Simulation summary

Crystal	Symmetry	System	Theory	Remark	Result
InGaZnO4	P2/m	Cr on Ga's site, Ga and Zn ordered in rows, charge +1, spin 1, about Cs symmetry, nucleus: Cr with 5 O at 1.75 to 2.09 Å, part of the defect and with the most spin	DD-PBE0 on HSE06 geometries	transition-metal guests' couplings missed their lab check; the orbital term is left out, and may be large	isotropic ⁵³Cr hyperfine coupling a 26.4 MHz; axial ⁵³Cr hyperfine coupling b (A∥ = a + 2b) -11.9 MHz
alpha-quartz SiO2	P3221	C on O's site next to C on O's site, charge -1, C1 symmetry, local vibrational mode: the highest of 2, shared by the defect's C and C, in a phonon gap	RPBE at r2SCAN's lattice	its lab check passed, but had no case like this	harmonic wavenumber 1006 cm-1
the aqueous oxidation of the Si-Si bond of SiH2(SiH3)-SiH3 (a cluster model of silicon) by H2O2 with HF	-	3 further explicit waters, etchant at 1 mol/L, its parts already together, one-step oxidation	PBE0-D3(BJ)/SMD//B3LYP-D4	this method missed its lab check	Gibbs energy barrier at 25 °C (largest rise from the reactants or any minimum reached first) 114.5 kJ/mol; log10 of the Eyring rate per bond in s⁻¹ (25 °C, 1 mol/L of preassociated etchant) -7.3
the reaction SiH3Cl* → SiH2Cl* + H* on Si-terminated hexagonal MoSi2(10-11)	-	-	RPBE//rev-vdW-DF2	not checked against measurements; a pose with a barely broken bond is lower	reaction energy (each species adsorbed separately) -0.57 eV
amorphous HfO2 with 6.7 OH per nm²	-	reaction O-H* + MoO2Cl2 → O-MoO2Cl* + HCl at a full inhibitor layer of trimethoxy(propyl)silane (bound by Si(nPr)(OMe)3 + H* → SiC5H13O2* + CH4O; 2.5 per nm²), 1.19 nm² cell	rev-vdW-DF2//r2SCAN+rVV10	not checked against measurements; from a constrained structure, not a true saddle; one patch of a glass that a learned potential made	transition-state energy (relative to the separated reactants) 1.07 eV; activation barrier (from the adsorbed state) 1.41 eV; shift of the transition-state energy by the inhibitor (inhibited less uninhibited surface, each at its best site) 1.87 eV
(001)-oriented CuCl2 surface	-	reaction Cu(C2H5)* + Cl* → Cu vacancy + CuCl(C2H5)(g) at a top Cu atom (originally bonded to 4 Cl), lateral cell area of 1.67 nm²	r2SCAN+rVV10	not checked against measurements; a lower magnetic state may exist; a state may be metastable; an electron also moves, which the equation doesn't show; its electronic state is in doubt	desorption energy of the etch product 3.48 eV
diamond cubic silicon	Fd-3m	calcium at an interstitial site (Ca_i), charge +1, spin 1/2, about C3v symmetry, nucleus: Si with 4 Si at 2.34 to 2.50 Å and 1 Ca at 2.83 Å, 2.83 Å from the atom with the most spin, mean of 3 alike	PBEsol on HSE06 geometries	probably depends on the cell's size; the isotropic part lacks core polarization	isotropic ²⁹Si hyperfine coupling a -0.71 MHz; axial ²⁹Si hyperfine coupling b (A∥ = a + 2b) -3.33 MHz
gas-phase ion-pair formation e⁻ + Ga(CH2tBu)Cl2 → GaCl2⁻ + CH2tBu⁺ (rearranged) + e⁻	-	-	PBE0-D3(BJ)//ωB97X-D3(BJ)	not checked against measurements	thermochemical threshold energy at 0 K 6.48 eV
Bi-doped monoclinic Hf0.5Zr0.5O2 (P21/c) with Bi on 12.5% of cation sites and charge-compensating vacancies on 3.12% of O sites	-	relaxed lattice parameters and positions (zero stress), one Hf14Zr14Bi4O62 SQS, no configurational averaging	LDA	not checked against measurements	mean optical permittivity 5.30
amorphous phase of In-Ga-Zn-O with 1:3:2 cation stoichiometry	-	Zn atom (bonded to 4 O at 1.92 to 2.16 Å), pristine structure from quench run 5	r2SCAN	such values missed their lab check; a learned potential made the glass	quadrupole coupling C_Q of ⁶⁷Zn 24.3 MHz; field-gradient asymmetry η 0.50
amorphous phase of In-Ga-Zn-O with 5:1:6 cation stoichiometry	-	Zn atom (bonded to 4 O at 1.94 to 2.00 Å), pristine structure from quench run 1	r2SCAN	such values missed their lab check; a learned potential made the glass; the sign means little, as η is near 1	quadrupole coupling C_Q of ⁶⁷Zn -17.4 MHz; field-gradient asymmetry η 0.91
S diffusion toward the bulk at the Rh(111) surface	-	1.8 S atoms per nm², from the lowest-energy adsorption site to the lowest-energy subsurface site at depth ≤ 2.15 Å	rev-vdW-DF2	not checked against measurements; the saddle leads to a state with a displaced host atom	overall barrier (without zero-point energy) 2.65 eV; zero-point correction to the barrier 0 eV; rate prefactor (300 °C) 3.9e+12 s⁻¹
the aqueous cleavage of the Ge-N bond of Ge(OH)3-NH2 (a cluster model of the oxidised surface of a nitride of Ge) by HF with H3O⁺	-	3 further explicit waters, etchant at 1 mol/L, its parts already together, associative path	r2SCAN-D4/SMD//B3LYP-D4	this method missed its lab check; the change with temperature is unreliable	log10 of the Eyring rate per bond in s⁻¹ (80 °C, 1 mol/L of preassociated etchant) 4.4
6-layer stack of InSe in AbbA BccB CaaC AbbA BccB CaaC stacking	-	registry given bottom first, anions in caps	optB86b-vdW	not checked against measurements	valence band maximum relative to the vacuum above -5.544 eV; conduction band minimum relative to the vacuum above -5.000 eV
W (tungsten)	Im-3m	step running along the [1-11] direction on the (110) facet, non-reconstructed (3 2 -1) vicinal slab, 1 ML step height, 6.4 Å terrace width	PBEsol	the same calculation in r2SCAN+rVV10 missed its lab check	step formation energy per period 562 meV; step formation energy per length 205.6 meV/Å
HfSi2	Cmcm	interstitial Si	r2SCAN	another form has nearly the same energy	relaxation volume (216-site supercell) 16.5 Å³; distance from the defect atom to the nearest Si atom 2.30 Å; Bader charge of the Si defect atom -0.24 e